Computed values

Task: estimate the r2SCAN result for Si4 Sn1 [R-3m] (in the unit cell of GeSi₄).
Answer: average nearest-neighbor distance 2.322 Å and avg. NN distance at the Sn site (4 neighbors) 2.460 Å

Task: estimate the r2SCAN result for In1 S1 Sb1 [P2₁/m] (in the unit cell of InAsS).
Answer: average nearest-neighbor distance 2.592 Å and avg. NN distance at the Sb site (3 neighbors) 2.775 Å

Task: estimate the r2SCAN result for Ni1 Si1 Y2 [Amm2] (in the unit cell of Y₂IrSi).
Answer: average nearest-neighbor distance 2.691 Å and avg. NN distance at the Ni site (2 neighbors) 2.397 Å

Task: estimate the r2SCAN result for Mo1 Si4 V1 [C2/m] (in the unit cell of TaMoSi₄).
Answer: average nearest-neighbor distance 2.620 Å and avg. NN distance at the V site (10 neighbors) 2.630 Å

Task: estimate the r2SCAN result for HfSiC2 [P63mc] (on the lattice of TiSiC2).
Answer: average nearest-neighbor distance 1.880 Å and avg. NN distance at the Hf site (4 neighbors) 2.049 Å

Q: What does r2SCAN give for fluorite-type PtGa2 [Fm-3m] (+2% uniaxial strain along [001], other dimensions held)?
A: The average nearest-neighbor distance is 2.586 Å, the shortest Pt–neighbor distance in the first coordination shell is 2.586 Å and the maximum first-shell bond length around platinum is 2.586 Å.

Q: What does r2SCAN give for C1 Ge2 Si1 [Pmm2] ((001) in-plane biaxial strain of +3%, no out-of-plane cell relaxation) (remark: doubtful: the k-mesh, or the interpolation on it, may be too coarse)?
A: The average nearest-neighbor distance is 2.108 Å, the shortest Si–neighbor distance in the first coordination shell is 1.933 Å and the maximum first-shell bond length around silicon is 1.933 Å.

Q: What does r2SCAN give for Se1 Zn1 (+2.25% shear, axes [110] and [001])?
A: The average nearest-neighbor distance is 2.445 Å, the shortest Zn–neighbor distance in the first coordination shell is 2.445 Å and the maximum first-shell bond length around zinc is 2.461 Å.

Task: estimate the PBEsol result for Bi1 O4 V1 [I4₁/a] (in the unit cell of InVO₄).
Answer: average nearest-neighbor distance 1.797 Å and avg. NN distance at the Bi site (8 neighbors) 2.305 Å

Q: What does r2SCAN give for RhGeO4 [Cmmm] (+2% uniaxial strain along [010], other dimensions held)?
A: The average nearest-neighbor distance is 1.909 Å, the shortest Rh–neighbor distance in the first coordination shell is 1.959 Å and the maximum first-shell bond length around rhodium is 2.017 Å.

Task: estimate the HSE06 result for CsAuPbTe2 [Cmme] (on the lattice of CsAuCdTe2).
Answer: average nearest-neighbor distance 2.965 Å and avg. NN distance at the Pb site (4 neighbors) 3.144 Å

Q: What does r2SCAN give for Al3 Pd2 Y1 [P6/mmm] (in the unit cell of YCu₂Al₃)?
A: The average nearest-neighbor distance is 2.622 Å and the avg. NN distance at the Pd site (6 neighbors) is 2.533 Å.

Task: estimate the HSE06 result for Cd3 Mg1 Se1 Te3 [R3m] (+1.2% shear, axes [11-20] and [0001]).
Answer: average nearest-neighbor distance 2.759 Å, shortest Cd–neighbor distance in the first coordination shell 2.668 Å and maximum first-shell bond length around cadmium 2.838 Å

Task: estimate the r2SCAN result for Au1 Lu1 Ni4 [F-43m] (in the unit cell of HfNi₄Au).
Answer: average nearest-neighbor distance 2.515 Å and avg. NN distance at the Lu site (16 neighbors) 2.830 Å

Q: What does r2SCAN give for Mo3 Nb2 Ta1 [P4/mmm] (in the unit cell of TaW₂Mo₃)?
A: The average nearest-neighbor distance is 2.751 Å and the avg. NN distance at the Nb site (8 neighbors) is 2.751 Å.

Task: estimate the r2SCAN+rVV10 result for tetradymite (Bi2Te2S) [R-3m] (+2.4% shear strain between [11-20] and [0001]).
Answer: average nearest-neighbor distance 3.009 Å, shortest Te–neighbor distance in the first coordination shell 3.027 Å and maximum first-shell bond length around tellurium 3.034 Å